Simulation summary

Task: estimate the rVV10 result for InGaSe3 (space group Cmc21).
Answer: B_0 35 GPa

Task: estimate the PBEsol result for a neutral Sn-on-Ga antisite defect (Sn_Ga) in La-Ga-Sn compound La5Ga2Sn (space group I4/mcm) (32-atom cell, from the pure elements).
Answer: formation energy -0.78 eV

Q: What does rVV10 give for a 2D form of Hf2NbSnS8 (hafnium niobium tin sulfide) (space group P2/m) (1 layer)?
A: The ΔH_f is -1.12 eV per atom.

Task: estimate the PBEsol result for a Ti4SiBi2(101) slab (space group I4/mcm) (4.4 Å film).
Answer: work function φ 4.29 eV

Q: What does r²SCAN+SOC give for a (100) slab of Pt-In compound PtIn5 (space group I4/mcm) (10.5 Å film)?
A: The DOS near E_F (about ±0.2 eV) is 0.464 states/eV per atom.

Q: What does PBEsol give for the Ir-Pd-Cu-Ga compound IrPdCuGa (space group F-43m)?
A: The V/N is 13.3 Å³/atom.

Task: estimate the HSEsol result for a (110) slab of Ti-Ir-Au compound Ti4IrAu (space group P4/mmm) (4.3 Å film).
Answer: work function φ 4.31 eV

Task: estimate the LDA result for neutral interstitial O (O_i) in Ta-Nb-Rh compound TaNb2Rh3 (space group P4/mmm) (24-atom cell).
Answer: DOS near E_F (about ±0.4 eV) 0.745 states/eV per atom

Task: estimate the PBEsol result for ordered Sr3.5Ca0.5NiS6 (space group R32).
Answer: orientationally averaged effective hole mass (harmonic average) 0.661 m0 and energy of mixing ΔE_mix (reference states: Ca4NiS6 and Sr4NiS6, both in space group R-3c) -9.285 meV atom⁻¹

Q: What does r²SCAN give for a neutral Ti vacancy (V_Ti) (site 2 of 4) in Ti-Nb-Zn compound Ti9NbZn2 (space group P4/mmm) (24-atom cell)?
A: The mean outward NN displacement Δr around the defect is -0.011 Å and the maximum host-atom displacement is 0.082 Å.

Q: What does MS-B86bl give for the Pd-Au-Bi compound Pd5Au4Bi (space group P4/mmm)?
A: The DOS near E_F (about ±0.2 eV) is 0.482 states/eV per atom.

Task: estimate the r²SCAN+rVV10 result for a NbTi2C2N(100) slab (space group I4mm) (9.2 Å film).
Answer: work function φ 3.62 eV

Q: What does r²SCAN give for Pd6Ag5Sn (space group P2/m)?
A: The DOS near E_F (about ±0.4 eV) is 0.262 states/eV per atom.

Task: estimate the r²SCAN result for the (11-20) surface of BaSrMgPd (space group R3m) (6.9 Å film).
Answer: surface energy σ 0.52 J/m²

Task: estimate the HSE06+D3(BJ) result for ordered In0.75Ga0.25Se (space group Cm).
Answer: calculated largest energy gap near the Fermi level 1.287 eV and calculated gap between the highest occupied and lowest unoccupied levels 1.287 eV

Task: estimate the BEEF-vdW result for a neutral Cu-on-Nb antisite defect (Cu_Nb) in Nb-Ru-Cu compound NbRu2Cu (space group P4/mmm) (32-atom cell, from the pure elements) (remark: doubtful: it includes the strain energy of another functional's geometry).
Answer: formation energy 1.96 eV

Q: What does BEEF-vdW give for a Sn-for-Al substitution (Sn_Al) in Rh-Ga-Al compound RhGa4Al (space group I4/mcm) (1 in 4)?
A: The DOS near E_F (about ±0.4 eV) is 0.358 states/eV per atom.

Task: estimate the r²SCAN result for SrAs2S6 (space group P-31m).
Answer: m_e* 0.48 m0

Task: estimate the PBEsol result for a TiRb2Cl4Br2(100) slab (space group I4/mmm) (14.3 Å film).
Answer: surface energy σ 0.09 J/m²

Q: What does r²SCAN give for a Sn-for-Sb substitution (Sn_Sb) in Cu2Ba3Cs2Sb2S10 (space group P-1) (1 in 4)?
A: The total spin moment per cell is 1 μB and the maximum spin magnetic moment on a single atom is 0.149 μB.

Task: estimate the r²SCAN result for a C-for-N substitution (C_N) (next to 3 Ti and 3 V) in ZrTiVN3 (zirconium titanium vanadium nitride) (space group P3m1) (1 in 12).
Answer: unit-cell edge length a 3.075 Å, cell length c 7.434 Å, average bond length at the dopant site (6 nearest neighbors) 2.066 Å and relative variation of the volume per atom 0.619 %

Q: What does PBEsol+D3(BJ) give for an As-for-Cu substitution (As_Cu) in CuSiO3 (space group Pmma) (1 in 6) (remark: not the ground state; doubtful: the moment doesn't fit the electron count, so bands are partly filled on this k-mesh)?
A: The total spin moment per cell is 3.134 μB and the maximum spin magnetic moment on a single atom is 0.552 μB.

Task: estimate the HSE06 result for a Cd-for-Al substitution (Cd_Al) (next to 2 Co, 2 Ni and 4 Pt) in Co-Pt-Ni-Al compound CoPt3Ni2Al6 (space group C2/m) (1 in 12) (remark: not the ground state; doubtful: it includes the strain energy of another functional's geometry).
Answer: energy of substitution 1.51 eV

Task: estimate the HSE06 result for a neutral K vacancy (V_K) (site 2 of 2) in RuK4N6O12 (space group R-3) (46-atom cell).
Answer: calculated largest energy gap near the Fermi level 2.615 eV, calculated gap between the highest occupied and lowest unoccupied levels 1.390 eV, total spin moment per cell 1 μB and maximum spin magnetic moment on a single atom 0.850 μB